With DFT-r2SCAN, we obtain for ZnSc₅S₈ [F4̄3m] a N_3d(EF) of Zn in states/(eV·Zn atom) of 0.003, a N_3d(EF) of Sc in states/(eV·Sc atom) of 0.68 and a N_3p(EF) of S in states/(eV·S atom) of 0.033.